{"formula": "AgCuIn2S4", "sg": "I-42m", "case": "F at the S position", "xc": "HSE06", "(+1/0) CTL above the VBM [eV]": 1.07, "(+1/0) CTL below the CBM [eV]": 0.01}
{"formula": "alpha-Al2O3", "sg": "R-3c", "case": "N at the O position adjacent to Y at the Al position", "xc": "HSE06", "remark": "shallow levels aren't counted", "lower limit of the stable charge-state range [e]": -1}
{"formula": "Ag2Ga2Te3Se (001)", "sg": "C2", "case": "Te-terminated, with Ga beneath, from the bulk band edges", "xc": "HSE06", "IP [eV]": 5.57}
{"formula": "alpha-ThP2O7 (210)", "case": "terminated by half a plane of ThO, with O beneath", "xc": "r2SCAN", "E − E_VBM of occupied surface states [eV]": 1.29, "energy separation of unfilled surface states below the conduction-band bottom [eV]": 2.31, "mean in-plane tensile surface stress [N/m]": 1.0}
{"formula": "RuSbAs (011)", "sg": "Pmn21", "case": "terminated by half a plane of Sb, with As beneath, from the bulk band edges", "xc": "r2SCAN", "E_vac − E_CBM [eV]": 4.94}
{"formula": "LiNO3·3H2O (001)", "sg": "Cmcm", "case": "terminated by half a plane of Li, with O beneath", "xc": "r2SCAN+rVV10", "E − E_VBM of occupied surface states [eV]": 0.27, "mean in-plane tensile surface stress [N/m]": 0.0}
{"formula": "BaZnP2O7", "sg": "P-1", "case": "Zn self-interstitial", "xc": "r2SCAN with HSE06 band edges", "remark": "further charges may be stable", "(+2/0) CTL above the VBM [eV]": 3.89, "(+2/0) CTL below the CBM [eV]": 2.62}
{"formula": "Pd5InSe (100)", "sg": "P4/mmm", "case": "terminated by half a plane of Pd2In, with Pd3Se beneath", "xc": "r2SCAN", "surface relaxation Δz of the outer Pd atoms (relative to the slab center, outward positive) [angstrom]": -0.17, "surface relaxation Δz of the outer In atoms (relative to the slab center, outward positive) [angstrom]": -0.11}
{"formula": "InSiTe3", "sg": "P-31m", "xc": "r2SCAN+rVV10", "ΔE_hull [meV per atom]": 0.0, "cohesive energy [eV per atom]": 3.29, "crystal density [g/cc]": 5.58, "spin-orbit-corrected formation energy per atom [eV per atom]": -0.291}
{"formula": "PbS (010)", "sg": "Cmcm", "case": "Pb-terminated, with S beneath", "xc": "r2SCAN+rVV10", "γ_surf [J/m2]": 0.25}
{"formula": "wurtzite ZnO", "sg": "P63mc", "case": "C on Zn's site", "xc": "r2SCAN with HSE06 band edges", "remark": "further charges may be stable", "(+1/0) CTL below the CBM [eV]": 0.03}
{"formula": "Sr4Se3S", "sg": "R-3m", "case": "Br on Se's site, site 6c at 0 0 0.25", "xc": "HSE06", "(+1/0) CTL above the VBM [eV]": 3.04, "(+1/0) CTL below the CBM [eV]": 0.05}
{"formula": "ScHf4N5 (10-11)", "sg": "R-3m", "case": "N-terminated, with Hf, Hf, N and Sc beneath", "xc": "r2SCAN", "work function φ [eV]": 3.79}
{"formula": "Zr3C (10-11)", "sg": "R-3m", "case": "terminated by half a plane of Zr, with Zr and C beneath", "xc": "r2SCAN", "mean in-plane tensile surface stress [N/m]": 1.0}
{"formula": "Sr6Al7O16F", "sg": "I-42d", "case": "Cl on O's site, site 16e at 0.07 0.19 0.31", "xc": "r2SCAN with HSE06 band edges", "number of unpaired electrons in the +1 charge state": 0.00, "number of unpaired electrons in the 0 charge state": 1, "number of unpaired electrons in the -1 charge state": 0.00}
{"formula": "ZnTeS (88.9% S)", "sg": "F-43m", "case": "random-alloy phase", "xc": "r2SCAN+rVV10", "formation enthalpy [eV per atom]": -0.90}
{"formula": "TiCu2P", "sg": "I41/amd", "case": "Cu and Ti on each other's sites, charge: 0", "xc": "r2SCAN", "close anti-site pair energy [eV]": 2.53}
{"formula": "Fe6Ge2Si (10-10)", "sg": "P-62m", "case": "Fe-terminated, with Ge beneath", "xc": "r2SCAN", "work function φ [eV]": 4.62}
{"formula": "NpAl2 (110)", "sg": "Fd-3m", "case": "terminated by half a plane of Al, with NpAl beneath", "xc": "r2SCAN", "work function φ [eV]": 3.85}
{"formula": "α-AlF3 (10-10)", "sg": "R-3c", "case": "F-terminated, with AlF beneath", "xc": "r2SCAN", "γ_surf [J/m2]": 1.09}
{"formula": "FeSi0.233Rh0.767", "sg": "Pm-3m", "case": "random alloy", "xc": "r2SCAN", "remark": "The cell didn't keep the structure that is given, since its atoms moved up to 1.5 Å from their sites and it was strained by 24%, so its values are those of a distorted form", "energy of mixing [meV per atom]": 65.0, "mixing enthalpy interaction parameter [eV per shared site]": 0.727, "spin magnetisation per atom [μB per atom]": 1.80, "crystal density [g/cc]": 9.04, "relative volume of mixing ΔV_mix/V_Vegard [%]": 12.9}
{"formula": "In2IrO6 (101)", "sg": "P42/mnm", "case": "InO-terminated, with O beneath, from the bulk band edges", "xc": "r2SCAN", "IP [eV]": 5.72}
{"formula": "orthorhombic Sb2Se3", "case": "O at the Se position, site 4c at 0.21 0.25 0.31, in the growth that favours it most", "xc": "r2SCAN+rVV10 with HSE06 band edges", "remark": "further charges may be stable", "defect formation energy at the valence band maximum (q = +2) [eV]": 1.13, "defect formation energy at the valence band maximum (q = 0) [eV]": 0.71, "defect formation energy at the valence band maximum (q = -2) [eV]": 3.28}
{"formula": "Mg3HgTe4", "sg": "P-43m", "case": "F on Te's site", "xc": "r2SCAN+rVV10 with HSE06 band edges", "(+1/-1) CTL above the VBM [eV]": 1.28, "(+1/-1) CTL below the CBM [eV]": 0.70}
{"formula": "CaZn7O8 (11-20)", "sg": "P3m1", "case": "terminated by half a plane of Zn4O2, with O beneath, from the bulk band edges", "xc": "r2SCAN", "E_vac − E_CBM [eV]": 4.04}
{"formula": "UO2Cl2", "sg": "Pnma", "case": "F on O's site, site 4c at 0.3 0.25 0.94, in equilibrium with the phases into which the crystal would decompose", "xc": "r2SCAN with HSE06 band edges", "remark": "further charges may be stable", "defect formation energy at the valence band maximum (q = +1) [eV]": -1.21, "defect formation energy at the valence band maximum (q = 0) [eV]": 0.12}
{"formula": "Ti2Ag (101)", "sg": "I4/mmm", "case": "terminated by half a plane of Ag, with Ti beneath", "xc": "r2SCAN", "mean in-plane tensile surface stress [N/m]": 2.0}
{"formula": "Sr6NiRh", "sg": "C2/m", "xc": "r2SCAN+rVV10", "d_interlayer (bulk) [angstrom]": 6.36, "d_min (interlayer, atom to atom) [angstrom]": 4.34}
{"formula": "Ba2NdSbO6", "sg": "R-3", "case": "vacancy on the O sublattice, in the growth that favours it most", "xc": "r2SCAN with HSE06 band edges", "remark": "further charges may be stable", "defect formation energy at the valence band maximum (q = +2) [eV]": -4.17, "defect formation energy at the valence band maximum (q = +1) [eV]": -1.27, "defect formation energy at the valence band maximum (q = 0) [eV]": 1.58}
{"formula": "Mn2GeS4 (110)", "sg": "Pnma", "case": "terminated by half a plane of Mn, with 2 S, GeS2, Mn, half a plane of Mn and Mn beneath", "xc": "r2SCAN", "energy separation of unfilled surface states below the conduction-band bottom [eV]": 0.46, "mean in-plane tensile surface stress [N/m]": -0.4}
{"formula": "Sr2RhF8 (010)", "sg": "C2/m", "case": "terminated by 2 F, with Sr2RhF4 beneath", "xc": "r2SCAN", "γ_surf [J/m2]": 0.28}
{"formula": "Cd3BeSe4 (210)", "sg": "P-43m", "case": "terminated by half a plane of Cd, with Se beneath, from the bulk band edges", "xc": "r2SCAN+rVV10", "E_vac − E_CBM [eV]": 4.45}